Calculated properties

Formula	Symmetry	Theory	Result
K1 Np1 Rh1 S3	Cmcm	r2SCAN	electron mass (along a) 1.0 m_e; electron mass (along c) 1.4 m_e; electron mass (along b) 19 m_e
germanium monosulfide	Fddd	r2SCAN	electron mass (along a) 0.22 m_e; electron mass (along b) 0.30 m_e; electron mass (along c) 1.4 m_e
Cl2 Hg5 O4	Ibam	r2SCAN	electron mass (along c) 0.25 m_e; electron mass (along a) 0.25 m_e; electron mass (along b) 0.36 m_e
C12H12BiBr3N2	P-1	r2SCAN+rVV10	electron mass (at 8° from [110]) 1.0 m_e; electron mass (at 4° from [1−10]) 2.1 m_e; electron mass (normal to the ab plane) 9.7 m_e
Br5 Ge1 K2 Li1	Cmc2_1	r2SCAN+rVV10	electron mass (along a) 0.27 m_e; electron mass (along c) 1.5 m_e
C14H28Li4O20	P-1	r2SCAN+rVV10	electron mass (at 17° from c) 31 m_e
Na2 O6 Rh1 Sc2	C2/m	r2SCAN	electron mass (along b) 3.5 m_e; electron mass (along a) 6.7 m_e
C13H8N2O5	Fdd2	r2SCAN+rVV10	electron mass (along a) 2.2 m_e; electron mass (along b) 3.0 m_e; electron mass (along c) 8.5 m_e